orthorhombic Br4ICl3 (space group Imm2, orthorhombic); PBEsol+D3(BJ) (remark: doubtful: it includes the strain energy of another functional's geometry); mixing energy relative to BrCl and BrI in the Cmcm structure -10.06 meV atom⁻¹